We ran HSE06 on r2SCAN geometries on a Ga atom (bonded to 4 O at 1.81 to 1.94 Å) in melt-quenched amorphous InGaZnO4 (quench rate 270 K/ps) (no defects, quench #5) (remark: such values missed their lab check; a learned potential made the glass) and found that its ⁷¹Ga NMR quadrupolar coupling parameter C_Q is -25.7 MHz.